DFT results

Task: estimate the r²SCAN result for ordered Ga0.125Al0.875Sb0.875As0.125 (Pmm2).
Answer: hole mass (harmonic mean over directions) 0.193 m_e and energy of mixing from GaAl7As8 and GaAl7Sb8 in the Pmm2 structure 22.36 meV/atom

Task: estimate the LDA result for Sr2MgP2 (Cmc21).
Answer: hole mass (harmonic mean over directions) 0.511 m_e

Q: What does r²SCAN give for Sn3Pb3O8 (Pm) (remark: doubtful: the gap is so narrow that the bands may be inverted)?
A: The hole mass (harmonic mean over directions) is 0.993 m_e.

Task: estimate the TASK result for In2AlGa2P3S3 (Pmm2).
Answer: hole mass (harmonic mean over directions) 1.213 m_e

Q: What does LDA give for an atomically thin sheet of N2S3Cl2 (P21) (layer number N = 1)?
A: The hole mass (harmonic mean over directions) is 1.627 m_e.

Task: estimate the AM05 result for HgZn2SSe2 (I-4m2).
Answer: hole mass (harmonic mean over directions) 0.161 m_e, shear modulus (Hill average) 19.32 GPa, Young's modulus (Hill average) 52.32 GPa, elastic constant C11 90.70 GPa and elastic constant C12 34.45 GPa

Q: What does r²SCAN give for InGa2Al3SbP5 (R3)?
A: The hole mass (harmonic mean over directions) is 0.424 m_e and the energy of mixing from InGa2Al3Sb6 and InGa2Al3P6 in the R3 structure is 35.87 meV/atom.

Q: What does PBEsol give for ordered Mg0.4Zn0.6S0.8Se0.2 (Cm)?
A: The hole mass (harmonic mean over directions) is 0.554 m_e, the shear modulus (Hill average) is 25.24 GPa, the Young's modulus (Hill average) is 67.21 GPa, the Poisson's ratio (Hill average) is 0.332 and the longitudinal speed of sound in a polycrystal is 5.308 km/s.

Task: estimate the r²SCAN result for ordered Mg0.25Zn0.75Se0.75Te0.25 (R3m).
Answer: hole mass (harmonic mean over directions) 0.313 m_e

Q: What does r²SCAN+rVV10 give for Ni2Ge3O8 (C2/m) (remark: doubtful)?
A: The hole mass (harmonic mean over directions) is 1.848 m_e.

Task: estimate the HSE06 result for LaTlInBiSe4 (P2/m).
Answer: hole mass (harmonic mean over directions) 0.301 m_e and energy of mixing from LaIn2BiSe4 and LaTl2BiSe4 in the P2/m structure 4.547 meV/atom

Task: estimate the GFN1-xTB (tight binding) result for B8P6SbAs (Amm2).
Answer: hole mass (harmonic mean over directions) 0.220 m_e, shear modulus (Hill average) 124.8 GPa, Young's modulus (Hill average) 294.6 GPa, highest zone-centre vibration of the computed cell 776.8 cm⁻¹, energy of mixing from B4P3As and B4P3Sb in the I-42m structure 4.384 meV/atom and Poisson's ratio (Hill average) 0.181

Q: What does rVV10 give for ordered YOBr0.5I0.5 (P4mm) (remark: doubtful)?
A: The hole mass (harmonic mean over directions) is 0.730 m_e.

Task: estimate the PBEsol result for Cd3Hg2S5 (Imm2) (remark: doubtful: the gap is so narrow that the bands may be inverted).
Answer: hole mass (harmonic mean over directions) 0.108 m_e

Task: estimate the rVV10 result for a sheet of ScSe2 (P-1) (2 layers).
Answer: hole mass (harmonic mean over directions) 1.071 m_e

Q: What does r²SCAN give for ordered CaBiO2I0.25Br0.5Cl0.25 (P1)?
A: The hole mass (harmonic mean over directions) is 2.147 m_e.